DFT results

formula, case, method, remark, centre energy of the second-lowest minority-spin W d band in the conduction band relative to Ev [eV], "bottom of the second-lowest minority-channel W d state in the conduction band, referenced to the valence band top [eV]", upper edge of the second-lowest minority-spin W d level in the conduction band relative to the VBM [eV], filling of the second-lowest minority-channel W d resonance in the conduction band [%], tungsten fraction of the second-lowest minority-spin W d-derived level in the conduction band [%]
MgZnO2 (Pmc2₁) with 6.25% W substitution for Zn (1.3×10²¹ cm⁻³), "ordered alloy, periodic array of neutral dopants, at the undoped r2SCAN lattice, site symmetry 1, no spin-orbit coupling", r²SCAN, "not checked against measurements; another form is close in energy, and other methods may prefer it", 5.50, 5.28, 5.78, 0.0, 43